Computed values

Cd2Co3O8 (C2/m, No. 12) by r²SCAN (remark: the magnetic order is undecided) => largest atomic moment 0.75 μB, magnetisation 0.00 T, lead of parallel spins over the best other order -1 meV per magnetic atom
Ca2MnN3 (Cmce) by r²SCAN => largest atomic moment 1.27 μB, magnetisation 0.00 T, lead of parallel spins over the best other order -36 meV per magnetic atom
ZrCuSiAs-type LaMnAsO by r²SCAN => largest atomic moment 3.91 μB, magnetisation 0.00 T, lead of parallel spins over the best other order -475 meV per magnetic atom [experiment: ordered moment = 3.34 μB (ZrCuSiAs type, for Mn, neutron scattering)]
LiMnTiO4 (C2/c, No. 15) by r²SCAN => largest atomic moment 3.20 μB, magnetisation 0.00 T, lead of parallel spins over the best other order -29 meV per magnetic atom
manganese(II) aluminate spinel (Fd-3m, No. 227) by r2SCAN+U => largest atomic moment 4.01 μB, magnetisation 0.00 T, lead of parallel spins over the best other order -28 meV per magnetic atom [experiment: ordered moment = 3.7 μB (spinel, for Mn, neutron diffraction)]
Mn3FeS6 (P1, No. 1) by r²SCAN => largest atomic moment 4.23 μB, magnetisation 0.06 T, lead of parallel spins over the best other order -70 meV per magnetic atom
AlTi2O5 (Cmcm) by HSE => largest atomic moment 0.62 μB, magnetisation 0.00 T, lead of parallel spins over the best other order -4 meV per magnetic atom
KSrN4 (C2/m, No. 12) by r2SCAN+rVV10 => largest atomic moment 0.16 μB, magnetisation 0.00 T, size of the spin polarisation at Fermi level 0.00 %, lead of parallel spins over the best other order -24 meV per magnetic atom
GdCo2Ge2 (I4/mmm, No. 139) by r²SCAN => largest atomic moment 7.13 μB, magnetisation 0.00 T, size of the spin polarisation at Fermi level 0.00 %, lead of parallel spins over the best other order -25 meV per magnetic atom
TiCrIr2B2 (P-62m, No. 189) by r²SCAN (remark: the magnetic order is undecided) => largest atomic moment 1.92 μB, magnetisation 0.12 T, size of the spin polarisation at Fermi level 21 %, lead of parallel spins over the best other order -85 meV per magnetic atom [experiment: TiCrIr2B2 (phase not stated): saturation moment per atom = 0.0083 μB (2 K, at 5 T)]
Ba3Nb2O7 (I4/mmm, No. 139) by HSE => largest atomic moment 0.10 μB, magnetisation 0.03 T
SrSc2 (I4/mmm, No. 139) by r²SCAN => largest atomic moment 0.52 μB, magnetisation 0.00 T, size of the spin polarisation at Fermi level 0.00 %, lead of parallel spins over the best other order -29 meV per magnetic atom
TiNi4P2 (P42/mnm, No. 136) by r²SCAN (remark: the magnetic order is undecided) => largest atomic moment 0.29 μB, magnetisation 0.10 T, size of the spin polarisation at Fermi level 0.00 %, lead of parallel spins over the best other order 2 meV per magnetic atom
scheelite gadolinium orthovanadate by r²SCAN => largest atomic moment 6.89 μB, magnetisation 0.00 T, lead of parallel spins over the best other order -1 meV per magnetic atom
Sr3Cu2O4Cl2 (I4/mmm, No. 139) by r2SCANh => largest atomic moment 0.61 μB, magnetisation 0.00 T
Mn2CoAl2B2 (Cmmm, No. 65) by r²SCAN => largest atomic moment 2.33 μB, magnetisation 0.00 T, size of the spin polarisation at Fermi level 0.00 %, lead of parallel spins over the best other order -56 meV per magnetic atom
GaV2O6 (Cm, No. 8) by r2SCAN+U (remark: the magnetic order is undecided) => largest atomic moment 0.69 μB, magnetisation 0.10 T, lead of parallel spins over the best other order 0.0 meV per magnetic atom
iron(III) oxide bromide (FeOBr) (Pmmn, No. 59) by r2SCAN+U => largest atomic moment 3.86 μB, magnetisation 0.00 T, lead of parallel spins over the best other order -103 meV per magnetic atom
HfRh2Au (P4/mmm, No. 123) by r²SCAN (remark: the magnetic order is undecided) => largest atomic moment 0.23 μB, magnetisation 0.08 T, size of the spin polarisation at Fermi level 32 %, lead of parallel spins over the best other order 2 meV per magnetic atom
triclinic nickel(II) metavanadate by r2SCAN+U+rVV10 (remark: the magnetic order is undecided) => largest atomic moment 1.66 μB, magnetisation 0.24 T, lead of parallel spins over the best other order -1 meV per magnetic atom
Mn5Ge (Cmmm) by r²SCAN (remark: the magnetic order is undecided) => largest atomic moment 3.72 μB, magnetisation 0.33 T, size of the spin polarisation at Fermi level 2 %
LiGdTe2 (R-3m, No. 166) by r²SCAN => largest atomic moment 7.03 μB, magnetisation 0.00 T, lead of parallel spins over the best other order -1 meV per magnetic atom
Rb2Mn3Te4 (Ibam, No. 72) by r²SCAN => largest atomic moment 4.33 μB, magnetisation 0.00 T, lead of parallel spins over the best other order -205 meV per magnetic atom
Cu2MgV2O8 (P-1, No. 2) by r2SCAN+U => largest atomic moment 0.69 μB, magnetisation 0.00 T, lead of parallel spins over the best other order -6.2 meV per magnetic atom
Li3Ni4TiO8 (C2/m) by r²SCAN => largest atomic moment 1.59 μB, magnetisation 0.25 T, size of the spin polarisation at Fermi level 100 %, lead of parallel spins over the best other order -87 meV per magnetic atom
Mg4VO5 (I4/m, No. 87) by r²SCAN => largest atomic moment 2.17 μB, magnetisation 0.00 T, lead of parallel spins over the best other order -52 meV per magnetic atom
GdRuSn (P-62m, No. 189) by r²SCAN => largest atomic moment 7.11 μB, magnetisation 1.30 T, size of the spin polarisation at Fermi level 2 %, lead of parallel spins over the best other order 5 meV per magnetic atom
Fe9Ga2O12 (P-1, No. 2) by r2SCAN+U => largest atomic moment 3.47 μB, magnetisation 0.00 T, lead of parallel spins over the best other order -32 meV per magnetic atom
Bi6NpO12 (R-3, No. 148) by r²SCAN (remark: the magnetic order is undecided) => largest atomic moment 1.03 μB, magnetisation 0.04 T, lead of parallel spins over the best other order 0.0 meV per magnetic atom
ScNi5 (P6/mmm, No. 191) by r²SCAN => largest atomic moment 0.52 μB, magnetisation 0.30 T, size of the spin polarisation at Fermi level 51 %, lead of parallel spins over the best other order 24 meV per magnetic atom
NaGd4S5 (R-3m, No. 166) by r²SCAN => largest atomic moment 7.04 μB, magnetisation 0.00 T, size of the spin polarisation at Fermi level 0.00 %, lead of parallel spins over the best other order -31 meV per magnetic atom
SrCaFeO3Cl (P4/nmm, No. 129) by r²SCAN => largest atomic moment 3.64 μB, magnetisation 0.00 T, lead of parallel spins over the best other order -274.2 meV per magnetic atom